La₃O₄F (R-3m) by DFT (r2SCAN) -> calculated least direct gap 3.54 eV
Cu₄HgS₃ (Amm2) by HSEsol -> calculated least direct gap 0.97 eV, density 6.74 g/cm³, energy above competing phases 38 meV/atom
CaZn2O3 (Cmc21) by DFT (r2SCAN) -> calculated least direct gap 2.27 eV
Be₁₃Si₃B₆C₂ (P1) by hybrid DFT (HSE06) -> calculated least direct gap 0.54 eV
HgBeTe₂ (Pna2₁) by hybrid DFT (HSE06) -> calculated least direct gap 1.89 eV, calculated band gap with spin-orbit coupling 1.56 eV
ZnScGaZrN₄ (R3m) by hybrid DFT (HSE06) -> calculated least direct gap 3.37 eV, calculated band gap with spin-orbit coupling 2.33 eV
Na₁₅Sn₄ReO₁₈F₂ (P2) by hybrid DFT (HSE06) -> calculated least direct gap 1.63 eV, calculated band gap with spin-orbit coupling 1.44 eV
ZnBeSe₂ (P4₁2₁2) by r²SCAN+rVV10 -> calculated least direct gap 3.21 eV
Zn3AlAs3 (P3m1) by r²SCAN+rVV10 -> calculated least direct gap 0.50 eV
KAgFe2S4 (Pc) by hybrid DFT (HSE06) -> calculated least direct gap 2.11 eV
InGeO (P4₂/mcm) by DFT (r2SCAN) -> calculated least direct gap 1.83 eV
W9O3N13 (Cm) by hybrid DFT (HSE06) -> calculated least direct gap 1.08 eV, density 12.10 g/cm³, energy above competing phases 82 meV/atom
Rb2YSbSe2S2 (R-3m) by hybrid DFT (HSE06) -> calculated least direct gap 2.13 eV
Y₂SiI₂ (P-3m1) by hybrid DFT (HSE06) -> calculated least direct gap 0.95 eV
CsCe(BO₃)(CO₃) (P-1) by hybrid DFT (HSE06) -> calculated least direct gap 3.15 eV
Pd₃Sc₂S₆ (P6₃/mmc) by hybrid DFT (HSE06) -> calculated least direct gap 1.51 eV